Computed values

At the LAK level, Ge$_2$SeTe in Cm, monoclinic shows a calculated electronic band gap of 0.69 eV.

According to PBEsol, Cr$_5$Ta$_4$Ti in P4/mmm, tetragonal (remark: without LO-TO splitting) has a highest optical phonon frequency at Γ of 288 cm⁻¹.